Computed values

formula & space group & case & method & remark & effective mass of electrons [m_0] \\
\hline
RbCrS2O8 & P-3 & +3.6% shear, axes [0001] and [1-100] & r2SCAN & doubtful & 7.68 \\
BaSnHf2O6 & Fm-3m & - & r²SCAN+rVV10 & - & 0.37 \\
BWO & C2/m & (100) biaxial strain, ε = -1% & r2SCAN & - & 2.33 \\
Cd5HgS3Se3 & P3m1 & - & rev-vdW-DF2 & doubtful: the gap is so narrow that the bands may be inverted & 0.04 \\
Ba2Cl3Br & P-3m1 & - & vdW-DF3-opt1 & - & 0.44 \\
C13H9BrN2O2S & P21/c & - & HSE06+D3 & - & 6.81 \\
C6H12N2Te4 & P-1 & - & r²SCAN+D3(BJ) & doubtful & 1.48 \\
Sc3GaAl2N6 & Cm & uniaxial [001] strain of +0.8% & PBEsol & - & 0.73 \\